With RPBE, we obtain for the hcp-Ru(0001)/fcc-Ir(111) heterointerface (listed from the bottom up, strained by up to 0.3%, close-packed rows parallel) (remark: the same calculation in r2SCAN missed its lab check; an idealized interface) a W_ad of the Ru/Ir interface with Ru below of 4.62 J/m^2.